{"formula": "ordered Mg0.25Zn0.75Se", "sg": "#215", "xc": "a calculation of effective masses (r2SCAN on HSE06's structure, without spin-orbit coupling)", "splitting between the top two valence bands at the VBM [eV]": 0.00}
{"formula": "BaAu2P4", "sg": "Fddd", "xc": "hybrid DFT (HSE06)", "calculated E_gap [eV]": 0.68}
{"formula": "PbTiS2", "sg": "#166", "xc": "Meep, on r2SCAN+rVV10", "ER of the wire-grid polarizer (WGP) at 365 nm [dB]": 16.0, "transmission of the wire grid at 365 nm [%]": 66}
{"formula": "KPd2O3", "sg": "#166", "case": "temperature: 300", "xc": "Boltzmann equation in the hybrid HSE06", "average lattice thermal conductivity at 300 K from the Boltzmann transport equation (HSE06) [W/m·K]": 9.13, "smallest principal value of the HSE06 BTE lattice thermal conductivity tensor at 300 K [W/m·K]": 2.71, "lattice thermal conductivity anisotropy ratio κ_max/κ_min at 300 K (BTE, HSE06)": 4.56, "average phonon linewidth-to-frequency ratio at 300 K from the Boltzmann transport equation with HSE06 [%]": 0.89, "κC/(κP + κC) at 300 K (phonon BTE, HSE06) [%]": 2.87}
{"formula": "Sc3SeS2", "sg": "#71", "xc": "DFT (r2SCAN)", "polarised reflectance contrast ΔR at 555 nm [points]": 11}
{"formula": "ScMoSi", "sg": "Pnma", "xc": "anisotropic Eliashberg theory in PBEsol", "superconducting transition temperature from anisotropic Eliashberg theory [K]": 0.0}
{"formula": "calcium squarate", "sg": "#140", "xc": "DFT (r2SCAN)", "ω_max(Γ) without LO-TO splitting [cm⁻¹]": 1832, "dominant Raman peak position (120–400 cm⁻¹ window) [cm⁻¹]": 204, "scattering efficiency S of the strongest band at Raman shifts from 120 to 400 cm⁻¹ [10⁻⁹ per cm and steradian]": 216.3, "Raman area ratio A_peak/A_total (strongest peak within 120–400 cm⁻¹ over full spectrum) [%]": 18, "Raman efficiency summed over all non-longitudinal modes between 120 and 400 cm⁻¹ [10⁻⁹ per cm and steradian]": 400.0}
{"formula": "cubic scandium oxide", "sg": "#206", "experimental value": "formation enthalpy -1909 kJ/mol, or -3.957 eV/atom (C-type (bcc), 298.15 K)", "xc": "DFT (r2SCAN)", "formation energy from the elements [eV atom⁻¹]": -3.87}
{"formula": "Ag2CdSnSeS3", "sg": "#8", "xc": "DFT (r2SCAN)", "formation energy from the elements [eV atom⁻¹]": -0.44}
{"formula": "Al2MoO6", "sg": "#136", "xc": "DFT (r2SCAN)", "r2SCAN Boltzmann-transport lattice thermal conductivity κl along the best-conducting direction at 600 K [W/m·K]": 5.80}
{"formula": "CuCdGaS3", "sg": "#8", "xc": "Boltzmann equation in r2SCAN+rVV10", "coherence fraction κC/(κP + κC) at 300 K from r2SCAN BTE calculations [%]": 1.00, "ratio of maximum to minimum directional lattice thermal conductivity at 300 K from the Boltzmann transport equation with the r2SCAN functional": 1.41, "lattice contribution to the thermal conductivity along the least conducting axis at 300 K, calculated by solving the BTE with the r²SCAN functional [W/m·K]": 5.24, "mean fractional phonon linewidth at T = 300 K from r²SCAN Boltzmann transport calculations [%]": 2.00, "mean κ_lat at T = 300 K obtained by solving the phonon Boltzmann equation with r2SCAN force constants [W/m·K]": 6.21}
{"formula": "Cr2F5", "sg": "C2/c", "xc": "hybrid DFT (HSE06)", "calculated E_gap [eV]": 3.13}
{"formula": "DyRh2Si2", "sg": "#129", "xc": "DFT (r2SCAN)", "formation energy from the elements [eV atom⁻¹]": -1.13}
{"formula": "chalcopyrite silver indium sulfide", "experimental value": "density 5 g/cm³ (chalcopyrite, low-temperature form)", "xc": "r2SCAN+rVV10", "mass density [g/cm3]": 4.91, "E_compound − E_competing phases [meV per atom]": -11, "energy of cohesion [eV atom⁻¹]": 3.53}
{"formula": "Sc3AsS2", "sg": "#71", "case": "spin-orbit: if heavy", "xc": "phonons alone in r2SCAN, at 300 K", "phonon-limited electrical resistivity at 300 K (r2SCAN, including any spin-orbit correction) [μΩ·cm]": 22.37, "electron mean free path λ at 300 K (r2SCAN, with any SOC correction) [nm]": 5.5}
{"formula": "Sc12Ni6Bi", "sg": "#204", "xc": "DFT (r2SCAN)", "principal plasma energy ratio ħω_p,mid/ħω_p,max": 1, "fraction of incident solar radiation absorbed by a flat surface [%]": 45, "visible light transmittance of a film 10 nm thick [%]": 23, "plasmonic figure of merit −ε′/ε″ at 633 nm": 0.00, "reflectance (633 nm) [%]": 51, "polarised reflectance contrast ΔR at 633 nm [points]": 0}
{"formula": "ZnGa2O4", "sg": "Imma", "xc": "r2SCAN+U", "relative weight of four-phonon processes in the scattering of heat-conducting phonons at 300 K (r2SCAN+U Boltzmann transport) [%]": 6.4}
{"formula": "Mn3MoO6", "sg": "R-3", "xc": "r2SCAN+U with independent particles and r2SCAN+U's gap, at long wavelengths", "zero-frequency birefringence at the independent-particle level": 0.052, "static refractive index in the independent-particle approximation": 2.82}
{"formula": "Zr3WN6", "sg": "#206", "xc": "r2SCAN+rVV10", "mass density [g/cm3]": 7.25, "E_compound − E_competing phases [meV per atom]": 28, "energy of cohesion [eV atom⁻¹]": 6.96}
{"formula": "TiTa4", "sg": "#166", "xc": "DFT (r2SCAN)", "average volume per atom [Å3/atom]": 17.8}
{"formula": "Ni2MnTe3", "sg": "#194", "xc": "r2SCAN+rVV10", "bandwidth of hyperbolic dispersion [eV]": 0.00, "CIE 1976 a,b chroma": 9, "CIE L*": 75, "a* (CIE 1976 L*a*b*)": 2, "CIE b*": 9, "plasma energy (minimum over polarisation directions) [eV]": 1.85}
{"formula": "Na4Cd3In", "sg": "#115", "xc": "DFT (r2SCAN)", "r2SCAN resistivity of a square wire of width 8 nm at 300 K, including any spin-orbit correction [μΩ·cm]": 35.4, "electron transport relaxation time τtr at 300 K (Drude model, r2SCAN, incl. any SOC correction) [fs]": 10.2, "phonon contribution to the resistivity at 77 K from Ziman's formula with the r2SCAN functional and any spin-orbit coupling (SOC) correction [μΩ·cm]": 4.56, "ωp (r2SCAN + SOC correction, if any) [eV]": 4.84, "(1/ρ)(dρ/dT) of the phonon-limited resistivity at 300 K in r2SCAN with any SOC correction [% per K]": 0.341, "resistivity anisotropy ρ_max/ρ_min (r2SCAN, with any spin-orbit correction)": 1.38}
{"formula": "KAu3Ge2", "sg": "#63", "xc": "DFT (r2SCAN)", "magnetic moment [μB/atom]": 0.00}
{"formula": "Bi4CdSe7", "sg": "P-3m1", "xc": "AMSET without the carriers' screening of phonons (r2SCAN's bands fitted to HSE06's, with spin-orbit coupling)", "electron mobility at 900 K (AMSET) [cm2/V·s]": 38, "peak n-type thermoelectric power factor S²σ at 900 K from AMSET [μW/(cm K²)]": 3.0, "thermoelectric power from AMSET for 10¹⁹ electrons/cm³ at 900 K [μV/K]": -187, "peak dimensionless figure of merit for electron carriers at 900 K with an assumed phonon thermal conductivity κph": 0.21, "μe (AMSET, 900 K, second-best axis) [cm2/V·s]": 56, "intrinsic electron–polar-phonon scattering rate at 900 K [per ps]": 162.9}
{"formula": "MnIrO4", "sg": "#65", "xc": "DFT (r2SCAN)", "largest atomic magnetic moment [μ_B]": 2.71, "spontaneous magnetization [T]": 0.40, "Fermi-level spin polarization magnitude [%]": 65, "energy change from FM to the most stable non-FM ordering [meV per magnetic atom]": 17}
{"formula": "Sc2Cu3Al5", "sg": "#36", "case": "(111) face", "xc": "DFT (r2SCAN)", "surface energy σ [J m⁻²]": 1.65}
{"formula": "MnOs", "sg": "Pmma", "case": "(100) surface", "xc": "DFT (r2SCAN)", "surface energy σ [J m⁻²]": 2.45}
{"formula": "InAlO3", "sg": "#194", "xc": "DFT (r2SCAN)", "magnetic moment [μB/atom]": 0.00}
{"formula": "LiCaP", "sg": "#62", "case": "(201) face", "xc": "r2SCAN+U", "surface energy σ [J m⁻²]": 0.99}
{"formula": "Pt7SnGe2", "sg": "#139", "xc": "DFT (r2SCAN)", "formation energy from the elements [eV atom⁻¹]": -0.41}
{"formula": "CuGa5Te8", "sg": "#111", "xc": "Boltzmann equation in r2SCAN+rVV10", "coherence fraction κC/(κP + κC) at 300 K from r2SCAN BTE calculations [%]": 1.91, "ratio of maximum to minimum directional lattice thermal conductivity at 300 K from the Boltzmann transport equation with the r2SCAN functional": 1.30, "lattice contribution to the thermal conductivity along the least conducting axis at 300 K, calculated by solving the BTE with the r²SCAN functional [W/m·K]": 3.94, "mean fractional phonon linewidth at T = 300 K from r²SCAN Boltzmann transport calculations [%]": 1.23, "mean κ_lat at T = 300 K obtained by solving the phonon Boltzmann equation with r2SCAN force constants [W/m·K]": 4.71}
{"formula": "Ba2Zn3In5", "sg": "#72", "xc": "isotropic Eliashberg theory in r2SCAN", "r2SCAN superconducting transition temperature from isotropic Eliashberg theory including any spin-orbit correction [K]": 0.6}